DFT results

Within harmonic transition-state theory on rev-vdW-DF2, the reaction Ru(acac)(CO)* → Ru(acac)* + CO* on Ru(10-15) (acac: acetylacetonate) (remark: this method missed its lab check on barriers) is found to have a log10 of the forward rate coefficient in s⁻¹ at 200 °C of 11.2, a log10 of the forward rate coefficient in s⁻¹ at 300 °C of 11.5, a log10 of the forward rate coefficient in s⁻¹ at 400 °C of 11.7 and a log10 of the reverse reaction rate per site in s⁻¹ at unit coverages and 300 °C of 11.3.
the conversion of adsorbed CH3C(O)2CHC(CH2)O and adsorbed oxygen into adsorbed CH3C(O)2CHC(CH)O and adsorbed OH on Mo(110) was studied in harmonic transition-state theory on RPBE//rev-vdW-DF2, where its log10 of the forward rate constant in site⁻¹ s⁻¹ at 200 °C and unit coverages equals -3.1, its log10 of the forward rate constant in site⁻¹ s⁻¹ at 300 °C and unit coverages equals -0.3, its log10 of the forward rate constant in site⁻¹ s⁻¹ at 400 °C and unit coverages equals 1.7 and its log10 of the reverse reaction rate per site in s⁻¹ at unit coverages and 300 °C equals 6.7.